| compound | symmetry | system | method | remark | result |
|---|---|---|---|---|---|
| LaMn<sub>2</sub>Si<sub>2</sub> | I4/mmm | - | CHGNet 0.3.0 (machine-learned potential) | - | lowest zone-center optical phonon frequency (negative if imaginary) 97.32 cm⁻¹ |
| HfRuI<sub>6</sub> | P-31m | ε<sub>biax</sub> = +1.5% in the (0001) plane | HSE06+D3 | without LO-TO splitting | highest Γ-point phonon frequency 208 cm⁻¹ |
| CdZn<sub>7</sub>S<sub>8</sub> | P3m1 | - | WC | - | volume per atom 20.2 Å³ per atom |
| Ba3As2P4N8O6 | P-1 | -2.4% uniaxial strain along [001] | HSE06 | - | calculated band gap 5.40 eV |